Simulation summary

We ran DFT (PBEsol) on a neutral oxygen vacancy defect (site 5 of 6) in Zr<sub>3</sub>HfO<sub>8</sub> in Pmm2 (24-atom supercell) and found that its largest displacement magnitude among host-lattice atoms is 0.124 Å.
We ran rigid-ion Morse (force field) on SnZrSr<sub>2</sub>O<sub>6</sub> in I4/m and found that its volume is 14 Å^3/atom.
We ran DFT (PBE) on the Ni<sub>2</sub>Ge(10-10) surface in P6<sub>3</sub>/mmc (14.0 Å thick film) and found that its D(E) averaged from about 0.2 eV below to about 0.2 eV above E<sub>F</sub> is 0.716 states/eV per atom.
When Sn<sub>2</sub>ZnNiMg<sub>2</sub> in R3m is calculated with PET-OMat-S (machine-learned potential), the lowest ω<sub>opt</sub>(Γ) (< 0 if imaginary) is 69.22 cm⁻¹.
When the (010) surface of CuGaSeTe in Cc (4.2 Å film) is calculated with RPBE, the electron affinity is 3.4 eV.
We ran DFT (PBE) on the (100) surface of ZrVP in Pnma (9.8 Å film) and found that its D(E) averaged from about 0.2 eV below to about 0.2 eV above E<sub>F</sub> is 0.683 states/eV per atom.
When the Mg<sub>2</sub>AsI(11-20) surface in R3m (8.8 Å thick film) is calculated with HSE06@PBE, the computed energy gap is 2.1 eV.
When selenium on the sulfur site in corderoite (Hg<sub>3</sub>S<sub>2</sub>Cl<sub>2</sub>) (1 out of 8) is calculated with hybrid DFT (HSE06), the computed largest eigenvalue gap in the neighborhood of the Fermi level is 3.142 eV and the computed occupied-unoccupied gap is 3.142 eV. When undoped Hg3S2Cl2 (I213) is measured, the band gap is 2.56 eV (indirect).